Simulation summary

* clean InAs(001) with the β2(2×4) reconstruction, reaction HCl(g) → Cl* + H* (dissociative adsorption) at the two atoms of one dimer (bare As and bare As), one of the top dimers, in-plane cell area 2.96 nm²: transition-state theory on RPBE//r2SCAN+rVV10 (remark: r2SCAN+rVV10 missed its lab check on barriers) log10 of the rate of crossing the barrier in s⁻¹ (from the gas at 1 Torr, per free site, 400 °C) -4.2, log10 of the rate of crossing the barrier in s⁻¹ (from the gas at 1 Torr, per free site, 550 °C) -2.8, log10 of the rate of crossing the barrier in s⁻¹ (from the gas at 1 Torr, per free site, 700 °C) -1.8
* HfF₄ (100), ligand transfer F* + SiI4 → I* + SiFI3, which hands I to a top Hf atom (originally bonded to 6 F), 1.52 nm² slab cell: transition-state theory on RPBE//r2SCAN+rVV10 (remark: r2SCAN+rVV10 missed its lab check on barriers) log10 of the rate of crossing the barrier in s⁻¹ (from the gas at 1 Torr, per free site, 150 °C) -25.3, log10 of the rate of crossing the barrier in s⁻¹ (from the gas at 1 Torr, per free site, 250 °C) -20.7, log10 of the rate of crossing the barrier in s⁻¹ (from the gas at 1 Torr, per free site, 350 °C) -17.5
* H-Ge(100) surface (2×1, 1 H on each dimer atom), etch step (*Ge)2(*GeH)Ge• + COF2(g) → (*Ge)2(*GeH)GeF + COF(g) (the dangling bond taking F from COF2), A_cell = 1.28 nm²: transition-state theory on HSE06-D3(BJ)//r2SCAN+rVV10 with a ωB97M-V cluster correction (remark: r2SCAN+rVV10 missed its lab check on barriers; semilocal DFT tends to lower or remove radicals' barriers) log10 of the rate of crossing the barrier in s⁻¹ (from the gas at 1 Torr, per free site, 25 °C) -21.5, log10 of the rate of crossing the barrier in s⁻¹ (from the gas at 1 Torr, per free site, 250 °C) -11.1, log10 of the rate of crossing the barrier in s⁻¹ (from the gas at 1 Torr, per free site, 600 °C) -5.3, log10 of the rate constant of crossing the barrier in s⁻¹ (from the adsorbed state, 25 °C) -14.3, log10 of the rate constant of crossing the barrier in s⁻¹ (from the adsorbed state, 250 °C) -2.7
* (101) surface of α-cristobalite SiO₂ with 4.9 Q³ silanols per nm², reaction O-SiH2(NMe2)* + NH3 → O-SiH2(NH2)* + HNMe2 (co-reactant's ligand exchange; following O-H* + SiH2(NMe2)2 → O-SiH2(NMe2)* + HNMe2; the grafted Si is bonded to one O of the surface), A_cell = 1.63 nm²: transition-state theory on HSE06-D3(BJ)//r2SCAN+rVV10 with a ωB97M-V cluster correction (remark: r2SCAN+rVV10 missed its lab check on barriers; a higher saddle may lie on the way) log10 of the rate of crossing the barrier in s⁻¹ (from the gas at 1 Torr, per free site, 100 °C) -4.0, log10 of the rate of crossing the barrier in s⁻¹ (from the gas at 1 Torr, per free site, 200 °C) -3.1, log10 of the rate of crossing the barrier in s⁻¹ (from the gas at 1 Torr, per free site, 300 °C) -2.6, log10 of the rate of crossing the barrier in s⁻¹ (from the gas at 1 Torr, per free site, 400 °C) -2.1, log10 of the rate constant of crossing the barrier in s⁻¹ (from the adsorbed state, 100 °C) -0.7, log10 of the rate constant of crossing the barrier in s⁻¹ (from the adsorbed state, 200 °C) 1.7
* Si₂N₂O (amorphous, surface groups per nm²: 1.7 NH₂, 3.4 OH, 3.4 NH), etch step (*N)(*O)2Si(NH2) + HF(g) → (*N)(*O)SiF(NH2) + *OH (HF breaking the Si-O back bond), at the Si atom initially bonded to two O (1.63, 1.64 Å) and two N (1.71, 1.72 Å), 1.63 Å bond cleaved, 1.18 nm² surface cell: transition-state theory on HSE06-D3(BJ)//r2SCAN+rVV10 (remark: r2SCAN+rVV10 missed its lab check on barriers; its edge-sharing tetrahedra may be unusually reactive; one patch of a glass that a learned potential made; one site of one small amorphous model; the surface is metastable, as it has a lower form) log10 of the rate of crossing the barrier in s⁻¹ (from the gas at 1 Torr, per free site, 250 °C) -0.1, log10 of the rate of crossing the barrier in s⁻¹ (from the gas at 1 Torr, per free site, 600 °C) 0.9, log10 of the rate constant of crossing the barrier in s⁻¹ (from the adsorbed state, 25 °C) -6.1, log10 of the rate constant of crossing the barrier in s⁻¹ (from the adsorbed state, 250 °C) 2.2, log10 of the rate constant of crossing the barrier in s⁻¹ (from the adsorbed state, 600 °C) 6.6
* InN(0001̄):H, reaction GaCl(g) + H* → GaHCl* (insertion in a surface bond) at a surface N atom, 3/4 ML H, 1.30 nm² supercell: transition-state theory on r2SCAN+rVV10 (remark: not checked against measurements) log10 of the rate of crossing the barrier in s⁻¹ (from the gas at 1 Torr, per free site, 700 °C) 2.5, log10 of the rate constant of crossing the barrier in s⁻¹ (from the adsorbed state, 400 °C) -0.1, log10 of the rate constant of crossing the barrier in s⁻¹ (from the adsorbed state, 550 °C) 2.2, log10 of the rate constant of crossing the barrier in s⁻¹ (from the adsorbed state, 700 °C) 3.9
* GaAs(110) with Ga-OH and As-H surface groups, one on each top Ga and As atom, reaction O-H* + AlMe3 → O-AlMe2* + CH4 (first ligand exchange), in-plane supercell area 1.35 nm²: transition-state theory on RPBE//r2SCAN+rVV10 (remark: r2SCAN+rVV10 missed its lab check on barriers) log10 of the rate of crossing the barrier in s⁻¹ (from the gas at 1 Torr, per free site, 300 °C) -3.1, log10 of the rate of crossing the barrier in s⁻¹ (from the gas at 1 Torr, per free site, 400 °C) -2.8, log10 of the rate constant of crossing the barrier in s⁻¹ (from the adsorbed state, 100 °C) 5.4, log10 of the rate constant of crossing the barrier in s⁻¹ (from the adsorbed state, 200 °C) 7.0, log10 of the rate constant of crossing the barrier in s⁻¹ (from the adsorbed state, 300 °C) 8.1, log10 of the rate constant of crossing the barrier in s⁻¹ (from the adsorbed state, 400 °C) 8.9
* hydroxylated monoclinic ZrO₂(001) surface bearing 7.5 bridging OH per nm², reaction O-TiCl3* + H2O → O-TiCl2(OH)* + HCl (co-reactant's ligand exchange; following O-H* + TiCl4 → O-TiCl3* + HCl; the grafted Ti is bonded to two O and one OH of the surface), A_cell = 1.07 nm²: transition-state theory on HSE06-D3(BJ)//r2SCAN+rVV10 (remark: r2SCAN+rVV10 missed its lab check on barriers; a lower path may exist; the barrier may be largely the molecule's release from another site) log10 of the rate of crossing the barrier in s⁻¹ (from the gas at 1 Torr, per free site, 300 °C) -3.7, log10 of the rate of crossing the barrier in s⁻¹ (from the gas at 1 Torr, per free site, 400 °C) -3.0, log10 of the rate constant of crossing the barrier in s⁻¹ (from the adsorbed state, 100 °C) -9.9, log10 of the rate constant of crossing the barrier in s⁻¹ (from the adsorbed state, 200 °C) -5.2, log10 of the rate constant of crossing the barrier in s⁻¹ (from the adsorbed state, 300 °C) -2.2, log10 of the rate constant of crossing the barrier in s⁻¹ (from the adsorbed state, 400 °C) 0.0